Simulation summary

At the HSE06 (partly with r2SCAN force constants) + T-matrix and Boltzmann transport level, the La(Si) defect in 4H-SiC (4H, Si(k) site, q = -1, defect concentration 1×10²⁰ cm⁻³, free-carrier scattering neglected, directionally averaged) (remark: the same calculation in r2SCAN missed its lab check on dopants that give free carriers; the defect's scattering is probably a little low; from a small supercell, whose images affect the defect strongly) shows a κL (300 K, boundary MFP 20 nm) of 25.3 W/(m K), a κL (300 K, boundary MFP 100 nm) of 53.0 W/(m K) and a κL (300 K, boundary MFP 1000 nm) of 80.3 W/(m K).